Calculated properties

* tetragonal Fe1 Sc1 Si1 [P4/nmm, #129], Os(Fe) center, 1 in every 8 substituted: LDA density of states N(E) averaged over approximately EF ± 0.4 eV 0.790 states/eV per atom
* pyrite-type platinum pernitride, Ge(N) center, 1 in every 16 substituted: HSE06 calculated HOMO-LUMO energy gap ΔEHL 0.000 eV
* orthorhombic Co1 Ir6 Ru5 [Immm, #71], (001) surface, 5.7-Å-thick slab: PET-OMat-S (machine-learned potential) γ_surf 3.1 J/m2
* rhombohedral Al1 B2 La1 O6 [R-3, #148]: DSH calculated largest energy gap near the Fermi level 9.048 eV, calculated HOMO-LUMO energy gap ΔEHL 9.048 eV
* Cr3Pt5 [Cmmm]: LDA density of states N(E) averaged over approximately EF ± 0.4 eV 1.318 states/eV per atom, spin polarization near the Fermi level 39.13 %, largest single-site spin moment (m_max) 2.580 μB
* rhombohedral Au1 C1 Mn2 [R-3m, #166], (11-20) surface, 8.6-Å-thick slab: HSE03 density of states N(E) averaged over approximately EF ± 0.2 eV 0.352 states/eV per atom, spin polarization near the Fermi level -18.56 %, largest single-site spin moment (m_max) 3.427 μB
* hexagonal Co1 Ta1 [P63/mmc, #194], (10-10) surface, 8.6-Å-thick slab: HSE06 (remark: doubtful: it includes the strain energy of another functional's geometry) γ_surf 3.0 J/m2
* rhombohedral Ba1 Cu1 Ge1 Sr1 [R3m, #160], (11-20) surface, 10.8-Å-thick slab: r2SCAN density of states N(E) averaged over approximately EF ± 0.2 eV 0.555 states/eV per atom